First-principles data

[DFT (PBE)] Pt3Ni6Cu3C5 [P-62m]: formation energy = 0.45 eV/atom
[DFT (PBEsol)] NaLiTa2O4 [P-3m1]: atomic volume = 10.1 A^3/atom
[PBE0] CuAu-I-type Ga2AsSb, (001) plane strained biaxially by +2.4%, remaining dimensions unchanged (remark: doubtful: the run may have ended in a false, metastable or unconverged electronic or spin state): calculated E_gap = 0.38 eV [expt.: unstrained GaAs0.5Sb0.5 (alloy, F-43m): band gap 0.81 eV]
[DFT (PBE)] Y6PtNi12Al4 [Im-3m]: highest spin moment of any atom = 0.000 μB
[vdW-DF] erlichmanite (OsS2): longitudinal acoustic velocity (polycrystalline average) = 6.137 km s⁻¹, polycrystalline transverse sound velocity = 3.763 km s⁻¹, Debye temperature from elastic wave velocities = 490.7 K
[DFT (PBEsol)] Sn2WSiO8 [R3m], at 1 GPa: calculated E_gap = 1.70 eV
[DFT (PBEsol)] Ni3Si [Pm-3m]: atomic volume = 10.4 A^3/atom
[DFT (r2SCAN)] TiMo2ReTe8 [Pmm2] (remark: doubtful: it includes the strain energy of another functional's geometry): formation energy = -0.34 eV/atom
[DFT (PBEsol)] SrPbO2 [Pma2]: electron effective mass m* = 0.23 m_e
[r2SCAN+D3(BJ)] monoclinic Cu2SnS3, -1.2% (001) biaxial strain (remark: doubtful: the gap is so narrow that the bands may be crossed or inverted): calculated smallest direct gap = 0.063 eV
[rev-vdW-DF2] AlB4N5 [Cm], at a pressure of 12 GPa: atomic volume = 7.9 A^3/atom
[DFT (PBEsol)] KLaSn2O6 [P4/mmm]: electron effective mass m* = 0.21 m_e